HSE06 + spin-orbit coupling gives rhombohedral In4CdSb4Se (R3m) a σc/τ (undoped, 300 K) of 0.053 ×10¹⁸ per Ω m s, a σc/τ (undoped, 600 K) of 0.32 ×10¹⁸ per Ω m s and a σc/τ (undoped, 900 K) of 0.77 ×10¹⁸ per Ω m s.
r²SCAN gives the Al-C pair (Al_{Si}–C_{O}) in quartz (SiO2) (P3_221) (remark: Al_Si–C_O(+3) may not be converged) a (3+/1+) level relative to the valence band maximum of 1.20 eV.
r²SCAN + spin-orbit coupling gives holes in the valence band of trigonal Cd2Na14O9 (P-3) (remark: The holes are so heavy that they may hop rather than move in bands, which the calculation assumes) a maximum PF/τ at 300 K of 5.9 ×10¹⁰ W/(m K² s), a maximum PF/τ at 600 K of 7.3 ×10¹⁰ W/(m K² s) and a maximum PF/τ at 900 K of 7.6 ×10¹⁰ W/(m K² s).
r²SCAN+rVV10 predicts that I41md NbAs(001) on P4132 Nb3Al2C(100) (remark: the work of separation and contact potential missed their lab checks) has a separation work of 2.57 J m⁻² and a Φ(NbAs) − Φ(Nb3Al2C) of 0.49 eV.